Pca2_1 ZrO2 (010) slab in vacuum (6 cation layers), polar axis c, 2×1 cell, bare, doped with 2 La for Zr and 1 O vacancy per 54 Å² cell, dopants in the second cation layer
functional: r2SCAN+rVV10
remark: not checked against measurements
mean effective coordination number of La: 7.0
mean bond length of La: 2.430 Å
mean Bader charge of La: 2.16 e
shortest distance from La to La: 3.63 Å
shortest distance from La to O vacancy: 2.22 Å
mean change in the bond vectors far from the dopants: 0.04 Å